Computed values

cubic TaC(100)/rhombohedral Ga₃PO₇(11-20); r²SCAN+rVV10 (remark: this method failed a lab check: work of separation); work of separation per unit area: 1.75 J m⁻²
LaNb7O12 in P21/c, holes; r²SCAN+SOC (remark: The undoped crystal's own electrons and holes change the coefficient by 10 μV/K or more up to 10¹⁹ per cm³ at 600 K and up to 10²⁰ at 900 K, and the second set's often at heavier doping and lower temperature too. Those values hang on the gap, and on giving electrons and holes the same relaxation time. r2SCAN usually makes a gap too narrow); (PF/τ)_max (900 K): 6.5 ×10¹⁰ W/(m K² s)
rhombohedral Ba₂SrB₆O₁₂ in R-3c, absolute temperature 300 K; DFT-r2SCAN; κL: 2.1 W/mK; lattice thermal conductivity κl in the absence of isotopic disorder: 2.2 W/mK; lattice thermal conductivity κL for 100 nm grains: 1.6 W/mK; phonon thermal diffusivity Dph: 1.1 mm²/s; Cv-weighted anharmonic phonon linewidth as % of frequency: 2.8
tetragonal BaAuGa₂Ge in I-4m2, 197Au Mössbauer resonance; DFT-r2SCAN; Au quadrupole splitting: -1.42 mm/s; principal EFG component Vzz at the Au site: -13.4 ×10²¹ V/m²; (Vxx − Vyy)/Vzz at the Au site: 0.00
cubic TiTaMn₄ in F-43m; DFT-r2SCAN; Weiss temperature: -281 K
tetragonal Ti₄CrIr₃ in P4/mmm; r²SCAN+SOC; magnetocrystalline anisotropy constant: 0.082 MJ/m³; E_MAE: 0.060 meV per magnetic atom
MnTe in P21/m; r²SCAN+SOC; magnetocrystalline anisotropy constant: 0.10 MJ/m³; E_MAE: 0.035 meV per magnetic atom
monoclinic potassium hydrogen phosphoramidate (KPO₃NH₃) in P2₁/c, absolute temperature 300 K; DFT-r2SCAN; c-axis phonon thermal conductivity kph: 1.7 W/mK
Zr2FeCu in Fm-3m; DFT-r2SCAN; mean spins by Hirshfeld partitioning (Fe): 1.65 μB
monoclinic InPO₄·2H₂O, absolute temperature 300 K; DFT-r2SCAN; percentage share of four-phonon interactions in the scattering of heat-conducting phonons: 12; Wigner coherence term as a percentage of total κL: 17
rhombohedral lithium hexafluoroantimonate(V) (LiSbF₆) in R-3, point defect Hᵢ; DD-RSH-CAM; (+1/0) thermodynamic transition level above the valence band edge: 9.68 eV; (+1/0) thermodynamic transition level below the conduction band edge: 2.96 eV; (0/-1) thermodynamic transition level above the valence band edge: 9.74 eV; (0/-1) thermodynamic transition level below the conduction band edge: 2.90 eV
tetragonal SrRuIrGe₂ in I-4m2, 193Ir Mössbauer resonance; DFT-r2SCAN; Ir quadrupole splitting: 2.25 mm/s; principal EFG component Vzz at the Ir site: 14.6 ×10²¹ V/m²; (Vxx − Vyy)/Vzz at the Ir site: 0.00
Nb(110) on TiC(110) (rock salt structure); r²SCAN+rVV10; interface separation energy: 4.57 J m⁻²; work of adhesion Wad (at most 2γ_metal): 4.57 J m⁻²; Young contact angle θY: 32 °
Y4Rh2IrCu in P4/mmm; DFT-r2SCAN; principal EFG component Vzz at the Ir site: -3.16 ×10²¹ V/m²; (Vxx − Vyy)/Vzz at the Ir site: 0.00; Ir quadrupolar coupling magnitude: 62.3 MHz; Ir NQR frequency ν_NQR (highest line): 31.1 MHz
monoclinic Sr₈MgZn₂ in C2/m; DFT-r2SCAN; principal EFG component Vzz at the Mg site: -0.75 ×10²¹ V/m²; (Vxx − Vyy)/Vzz at the Mg site: 0.64; Mg quadrupolar coupling magnitude: 3.62 MHz; Mg NQR frequency ν_NQR (highest line): 1.02 MHz; principal EFG component Vzz at the Zn site: 2.61 ×10²¹ V/m²; (Vxx − Vyy)/Vzz at the Zn site: 0.08
hexagonal Co₃GaGe₂ in P6/mmm; r²SCAN+SOC; μ_orb of Ga (spins ∥ b): -0.005 Bohr magnetons
C15 LaRu₂; r²SCAN+SOC; orbital magnetic moment of lanthanum with spins along [1 −1 −1]: -0.004 Bohr magnetons; orbital magnetic moment of ruthenium with spins along [1 −1 −1]: 0.047 Bohr magnetons; orbital magnetic moment of ruthenium with spins along [110]: 0.049 Bohr magnetons
monoclinic AgCrTeO₆ in Cc; DFT-r2SCAN; Weiss temperature: -71 K
triclinic Na₃LiTcO₅ in P-1; r²SCAN shifted to the HSE06 gap; direct optical absorption coefficient α at λ = 589 nm: 16 per μm
Na2Li(NH2)3 in P42/m, H vacancy, site 8k at 0.24 0.31 0.43; r²SCAN with HSE06 band edges; N_unpaired (q = +3): 0.00; N_unpaired (q = +2): 1; N_unpaired (q = +1): 0.00
rhombohedral AgAuSn₆ in R-3; DFT-r2SCAN; principal EFG component Vzz at the Au site: 14.3 ×10²¹ V/m²; (Vxx − Vyy)/Vzz at the Au site: 0.01; Au quadrupolar coupling magnitude: 190 MHz; Au NQR frequency ν_NQR (highest line): 94.8 MHz
orthorhombic BaLaAuSe₂S in Cmcm, 197Au Mössbauer resonance; r²SCAN+rVV10; Au quadrupole splitting: -0.84 mm/s; principal EFG component Vzz at the Au site: -7.49 ×10²¹ V/m²; (Vxx − Vyy)/Vzz at the Au site: 0.59
K6MnTe4 in P63mc; r²SCAN+SOC; Mn orbital moment for magnetization along the c axis: 0.027 Bohr magnetons; m_orb(Mn) for M ∥ a: 0.026 Bohr magnetons
amorphous SiN₁.₃₃₃, point defect Cr_{Si}, arithmetic mean over sites; DFT-HSE06 (remark: this method failed its lab check in oxides; a learned potential made the glass); (+1/0) thermodynamic transition level above the valence band edge: 0.83 eV; (+1/0) thermodynamic transition level below the conduction band edge: 3.38 eV
triclinic CsCa(N₃)₃·H₂O in P-1, hole transport; r²SCAN+SOC (remark: The holes are so heavy that they may hop rather than move in bands, which the calculation assumes); (PF/τ)_max (600 K): 7.1 ×10¹⁰ W/(m K² s); (PF/τ)_max (900 K): 8.2 ×10¹⁰ W/(m K² s)
orthorhombic Ca₃Mn₂N₄ in Pnna; DFT-r2SCAN; TN: 104 K; magnetic ordering temperature in the mean-field approximation: 550 K; Weiss temperature: -646 K
orthorhombic MnNi₁₄Pt in Amm2; r²SCAN+SOC; magnetocrystalline anisotropy constant: 0.12 MJ/m³; E_MAE: 0.0091 meV per magnetic atom
cubic MoMn₄Ru in F-43m; r²SCAN+SOC; m_orb(Mn) for M ∥ a: 0.022 Bohr magnetons; μ_orb of Mn (spins ∥ b): 0.017 Bohr magnetons
Sr2V2O7 in C2/m, W on V's site; r²SCAN with HSE06 band edges; (+1/0) thermodynamic transition level below the conduction band edge: 0.92 eV
Ba2MnScO6 in Fm-3m; DFT-r2SCAN; TC: 65 K; magnetic ordering temperature in the mean-field approximation: 69 K; Weiss temperature: 69 K; bandwidth of spin-wave excitations: 10 meV
monoclinic BaSr₄Au₂ in P2₁/m; DFT-r2SCAN; magnetic moment per atom: 0.0 Bohr magnetons per atom
orthorhombic cadmium(II) sulfate (CdSO₄) in Cmcm, absolute temperature 300 K; DFT-r2SCAN; median mean free path of heat-carrying phonons: 8.0 nm; median lifetime of heat-carrying phonons: 3.8 ps